DFT results

compound, space group, system, theory, remark, result, measured
cubic BaZrO3, Pm-3m, +0.75% biaxial strain in the (001) plane, PBE0, -, theoretical band gap Eg 5.35 eV, "unstrained BaZrO3 (cubic perovskite, Pm-3m): band gap = 5.3 eV"
TiMoSe2Te2, P3m1, -, r²SCAN+D3(BJ), -, mean atomic volume 23.8 Å^3/atom, -
RuCoNiGe6, "P3m1, No. 156", -, PBEsol, -, electronic density of states near the Fermi level (within about 0.2 eV) 0.457 states/eV per atom, -
Hf3S5Te, -, sheet, PBE, -, softest optical mode frequency at q = 0 (negative if unstable) 52.17 cm⁻¹, -
ordered Mg0.75Zn0.25O, "P3m1, No. 156", +3% biaxial strain parallel to (11-20), mBJ, -, theoretical band gap Eg 3.78 eV, -
ordered Ta0.5Nb0.5P, "P-6, No. 174", -, PBE, -, enthalpy of formation -0.45 eV per atom, -
Cr3NiAl2C, "Fd-3m, No. 227", -, PBE, -, largest atomic spin magnetic moment 1.130 μ_B, -
CaMgO2, "Imma, No. 74", -, revPBE+D3(BJ), doubtful: it includes the strain energy of another functional's geometry, enthalpy of formation -2.74 eV per atom, -